Simulation summary

Calculations on ZnAu₂Y₂La [I4mm] with vdW-DF-C09 yield a density of states within about 0.4 eV of the Fermi level of 0.801 states/eV per atom.
With GGA-PBEsol, we obtain for Ti₄B₂PSe [P-6m2] (remark: without LO-TO splitting) a highest zone-center phonon of 581 cm-1.
With DFT-LDA, we obtain for SiC₂As₄ [Pn-3m] a density of states within about 0.4 eV of the Fermi level of 0.746 states/eV per atom.
Calculations on VGaO₄ [Cmcm] with GGA-PBEsol yield a volume of 11.5 Å³/atom.